First-principles data

When SiMeCl3 adsorbed on α-cristobalite SiO2(101) with 4.9 single silanols per nm² (not dissociated, surface concentration 0.61E14 cm-2) is calculated with r²SCAN+rVV10, the net Bader charge of the adsorbate is 0.03 e and the adsorption-induced vacuum level shift is -0.05 eV. When H2 adsorbed on a-TiO₂ (4.1 OH/nm²) bearing O-MoCl₄* from O-H* + MoCl₅ → O-MoCl₄* + HCl (supercell area of 1.46 nm²) is calculated with r²SCAN+rVV10 (remark: one patch of a glass that a learned potential made), the Δμ per cell on adsorption (positive for positive end outward) is 0.04 e Å, the ZPVE contribution to the adsorption energy is 0.07 eV and the entropy change on adsorption (harmonic approximation, 250 °C, 1 bar) is -80 J/(mol K). When one Ar atom in amorphous SiO₂ with one OH group per six Si atoms (Si₃₆O₇₅H₆ model) (static geometry at the minimum-energy site of one simulation cell, centre 3.01 Å from the closest atom of the guest-free glass, closest contact Ar···O = 3.11 Å) is calculated with r²SCAN+rVV10 (remark: the glass is a bond-switching model), the largest harmonic wavenumber of the guest species with the host immobilized is 100 1/cm, the rigid-host harmonic frequency ω of guest mode 2 (in descending order of frequency) is 50 1/cm and the 3rd highest guest harmonic frequency in the frozen-host approximation is 50 1/cm. When the band of the Si-H stretch of SiH bonded to four Si (one mode per cell) at the reacting site after the step PH3(g) → PH2* + H* (at an adatom and the nearest rest atom (bare Si and bare Si)) on clean Si(111)-2×2 with adatoms (1.5 nm² cell) is calculated with r²SCAN+rVV10 (remark: the product may have lower forms), the vibrational frequency in the harmonic approximation is 2127 1/cm, the anharmonic vibrational frequency in the Morse approximation is 2044 1/cm and the harmonic vibrational frequency upon H-to-D isotopic substitution is 1532 1/cm. When the Ti interstitial in HZO (Pc) (ordered alloy, lowest-energy configuration along the migration path) is calculated with PBEsol (remark: depends on the cell's size; a rival form or path lies close; the supercell may bias an open shell's anisotropy; not checked against measurements), the lowest principal value of the elastic dipole tensor for q = +2, EF = E_VBM (positive = expansive) is 17.0 eV, the elastic dipole P_mid (intermediate eigenvalue, positive for outward expansion of the crystal), charge +2, EF = VBM is 18.6 eV and the most positive principal value of the elastic dipole tensor for charge state +2, Fermi level pinned at the VBM (positive for an expansive defect) is 27.2 eV. When a surface Ru atom (bonded to 9 Ru, and to Cl of the adsorbate; 1.2 Å below the adsorbate-free surface's top heavy atom; one of 2 alike) beside intact adsorbed ZrCl4 on O-precovered Ru(0001) (0.25 ML, hcp sites, 2×2) (adsorption density 0.99 nm⁻²) is calculated with RPBE ΔSCF on r²SCAN+rVV10 geometries (remark: its lab check passed, but had no case like this), the binding energy Eb of the ruthenium 3d5/2 level with respect to the Fermi energy after calibration to one experimental line is 279.72 eV and the EB(Ru 3d5/2) − EB(substrate Ru 3d5/2) is -0.28 eV. When Pt on the Ga site in ZB gallium arsenide is calculated with r²SCAN with HSE06 band edges (remark: spin-orbit coupling matters here, and is left out; less sure for a partly filled d or f shell; a charge may not be stable), the trap level Et − Ev (−1/−2) is 1.18 eV and the trap depth Ec − Et (−1/−2) is 0.18 eV. We ran r²SCAN+rVV10//rev-vdW-DF2 on the reaction H2O* + I* → HI* + OH* on Si-terminated MnP-type RhSi(011) (axes b < a < c) (remark: the same calculation in rev-vdW-DF2 missed its lab check; a lower minimum lies just before the saddle; the saddle is mainly another motion than the bond's breaking) and found that its barrier height from the separately adsorbed reactants is 0.50 eV. When an adlayer of atomic I on N/Ti-terminated TiN(100) (1.07 nm² cell) is calculated with optB88-vdW//rev-vdW-DF2 (remark: not checked against measurements), the mean reaction energy per adsorbate for forming the adlayer from I2(g), at 0.9 nm⁻² is -1.95 eV, the mean reaction energy per adsorbate for forming the adlayer from I2(g), at 1.9 nm⁻² is -1.85 eV, the mean reaction energy per adsorbate for forming the adlayer from I2(g), at 2.8 nm⁻² is -1.77 eV, the mean reaction energy per adsorbate for forming the adlayer from I2(g), at 3.7 nm⁻² is -1.72 eV, the mean reaction energy per adsorbate for forming the adlayer from I2(g), at 4.7 nm⁻² is -1.65 eV and the mean reaction energy per adsorbate for forming the adlayer from I2(g), at 5.6 nm⁻² is -1.60 eV. When the B interstitial in monoclinic hafnia (P2₁/c) (charge +1, atom: B with 2 O at 1.41 to 1.43 Å and 3 Hf at 2.45 to 2.67 Å, part of the defect) is calculated with r²SCAN ΔSCF (remark: such values missed their lab check, which had only other elements), the B 1s XPS chemical shift vs. B on the Hf site (q = -1) is -1.50 eV, the initial-state term of ΔEB(B 1s) (reference: B on the Hf site, defect charge -1) is -0.55 eV and the final-state screening term in ΔEB(B 1s) relative to B_Hf(q = -1) is -0.95 eV. When Lu-substituted wurtzite GaN (33.3% cation-site substitution) (film orientation (0001), 0% biaxial strain, Ga₃₂Lu₁₆N₄₈ simulation cell, one quasi-random structure) is calculated with r²SCAN+rVV10, the calculated density is 7.680 g/cc, the effective polar phonon frequency perpendicular to the c axis is 511 1/cm and the effective frequency of polar phonons polarised along c is 441 1/cm. When one NH3 molecule in amorphous Si₄₀O₄₀N₁₈C₁₀H₁₄ cell representing SiOCN with 11 at.% H (at the bottleneck of a single glass model, ring made of 10 Si, 4 C and 6 O, centered 1.13 Å from the nearest atom of the undeformed glass, closest gas–glass pair H–H at 1.95 Å) is calculated with transition-state theory on r²SCAN+rVV10 (remark: not checked against measurements; the glass is a bond-switching model; may hold only below about 10^1 Pa; uncertain by an order of magnitude or more; a real film may be far more permeable), the common logarithm of that cell's permeation coefficient in mol/(m s Pa) for a dilute gas at 25 °C is -25.4. When the reaction C2H6* → C2H5* + H* on Si-terminated PtSi(011) (axes b < a < c) is calculated with optB88-vdW//rev-vdW-DF2 (remark: the same calculation in rev-vdW-DF2 missed its lab check), the Ea from the adsorbed reactant is 1.28 eV and the energy of the activated complex relative to the reactant in the gas phase is 0.97 eV. We ran optB88-vdW//r²SCAN+rVV10 on the reaction MoOF3* + H2 → MoHF3(OH)* on amorphous Si₃N₄ (4.3 NH₂ and 4.3 NH per nm²) with MoOF₄ chemisorbed at a surface N-H site as N-MoOF₃* after loss of HF (supercell area of 1.16 nm²) (remark: not checked against measurements; its edge-sharing tetrahedra may be unusually reactive; one patch of a glass that a learned potential made; the slab has a lower form) and found that its activation barrier relative to the adsorbed state is 2.32 eV, its apparent barrier (transition state vs. separated reactants) is 2.22 eV and its ΔEr for forming the adsorbed products from the non-interacting reactants is 1.31 eV. We ran r²SCAN-D4//ωB97X-D3(BJ) on the gas-phase oxidative addition Rh(EtCp) + SiH4 → RhH(EtCp)(SiH3) (remark: the same calculation in ωB97M-V missed its lab check on activation energies) and found that its enthalpy change from the isolated reactants to the transition state of step 2 of 2 on the S = 1 surface at 298 K is -111.9 kJ/mol. We ran scalar-relativistic PBE0 on the tin–iodine neutral-atom pair in isolation (ΔE = E_pair − ΣE_atom, lowest electronic state identified) (remark: not checked against measurements) and found that its two-body interaction energy at 2.4 Å separation is -2.418 eV.